Simulation summary

TaRb3Se4 (Pmn21) was studied in r2SCAN+rVV10, where its density equals 4.26 g/cm^3, its decomposition energy (negative if stable) equals 43 meV per atom and its atomization energy per atom equals 4.01 eV atom⁻¹. Within r²SCAN, Ta2VIr2PtAl2Sb (I-4m2) is found to have a density of 11.79 g/cm^3 and an atomization energy per atom of 6.23 eV atom⁻¹. ZrS (P4/nmm) was studied in r²SCAN, where its density equals 5.68 g/cm^3, its decomposition energy (negative if stable) equals 197 meV per atom, its atomization energy per atom equals 5.99 eV atom⁻¹ and its D(E_F) equals 0.67 per eV per atom. Within r2SCAN+rVV10, In3Sc5Mg4S16 (R-3m) is found to have a density of 3.22 g/cm^3, a decomposition energy (negative if stable) of 7 meV per atom and an atomization energy per atom of 4.73 eV atom⁻¹. InHf (Cmcm) was studied in GGA-PBEsol, where its density equals 11.37 g/cm^3, its decomposition energy (negative if stable) equals 62 meV per atom and its D(E_F) equals 0.63 per eV per atom. Within r²SCAN, Au2BaO2 (I41/amd) is found to have a density of 9.76 g/cm^3, a decomposition energy (negative if stable) of 73 meV per atom and an atomization energy per atom of 4.16 eV atom⁻¹. Al5CO4N (P3) was studied in r²SCAN, where its density equals 2.91 g/cm^3, its decomposition energy (negative if stable) equals -7 meV per atom and its atomization energy per atom equals 6.15 eV atom⁻¹. Within r2SCAN+rVV10, PtK2P2 (Cmcm) is found to have a density of 4.63 g/cm^3, a decomposition energy (negative if stable) of 251 meV per atom, an atomization energy per atom of 3.42 eV atom⁻¹ and a D(E_F) of 0.57 per eV per atom. Within r2SCAN+U, Cu5AgGe5BO18 (P1) is found to have a density of 3.66 g/cm^3. Within r²SCAN, zincblende gallium monoarsenide (F-43m) is found to have a density of 5.27 g/cm^3, a decomposition energy (negative if stable) of -451 meV per atom and an atomization energy per atom of 3.30 eV atom⁻¹. When it is measured, the density is 5.317 g/cm³ (zinc-blende, X-ray density from lattice constant) and the cohesive energy is 3.17 eV per atom (enthalpy of atomisation). Within r2SCAN+rVV10, Sn2Sr3Se5 (C2/m) is found to have a density of 5.09 g/cm^3, a decomposition energy (negative if stable) of 40 meV per atom and an atomization energy per atom of 4.21 eV atom⁻¹. ScHgIO6 (P-31c) was studied in r2SCAN+rVV10, where its density equals 6.65 g/cm^3, its decomposition energy (negative if stable) equals -12 meV per atom and its atomization energy per atom equals 3.97 eV atom⁻¹.